Calculations on MgInAlO4 (magnesium indium aluminum oxide) [R3m] (at 1.5 GPa) with DFT (PBEsol) yield a directionally averaged hole effective mass (harmonic mean) of 2.507 m_e.

With DFT (LDA), we obtain for ordered AlP0.75As0.25 [Amm2] a directionally averaged hole effective mass (harmonic mean) of 0.290 m_e.

Calculations on GeMgO6Sn4 [P4mm] with rev-vdW-DF2 yield a directionally averaged hole effective mass (harmonic mean) of 1.568 m_e.

With DFT (r2SCAN), we obtain for CsI [Fm-3m] a directionally averaged hole effective mass (harmonic mean) of 1.353 m_e.

Calculations on O3SiSn [R-3] with DFT (PBEsol) yield a directionally averaged hole effective mass (harmonic mean) of 0.454 m_e.

Calculations on an ultrathin sheet of ordered Hf0.6Zr0.4S2 (+0.5% uniaxial strain along a shortest lattice vector) with DFT (PBEsol) yield a directionally averaged hole effective mass (harmonic mean) of 0.243 m_e, an energy relative to the unstrained structure of 0.198 meV/atom and an in-plane uniaxial stress (+ tensile, − compressive) of 0.391 N/m.

Calculations on Mg6SeTe5 [Cmmm] with DFT (LDA) (remark: doubtful: the gap is so narrow that the bands may be inverted) yield a directionally averaged hole effective mass (harmonic mean) of 0.457 m_e.

With DFT (PBE), we obtain for Ca2TiSnO6 (calcium titanium tin oxide) [P4/mmm] (remark: doubtful) a directionally averaged hole effective mass (harmonic mean) of 1.196 m_e.

Calculations on ordered GeSe0.75Te0.25 [Pm] with r2SCAN+rVV10 yield a directionally averaged hole effective mass (harmonic mean) of 0.357 m_e.

With DFT (LDA), we obtain for ordered AlP0.25As0.5Sb0.25 [Pmm2] (+3% biaxial strain in the (001) plane) (remark: doubtful) a directionally averaged hole effective mass (harmonic mean) of 0.413 m_e.

With r2SCAN+D3(BJ), we obtain for K2Hg3Pb2S8 (potassium mercury lead sulfide) [C2] a directionally averaged hole effective mass (harmonic mean) of 0.943 m_e.

Calculations on Zn2HfSnO6 (zinc hafnium tin oxide) [R3] with DFT (PBE) (remark: doubtful) yield a directionally averaged hole effective mass (harmonic mean) of 4.463 m_e.